Mg2RuAl in P63/mmc | HSE06 | electronic density of states near the Fermi level (within about 0.2 eV) 0.327 states/eV per atom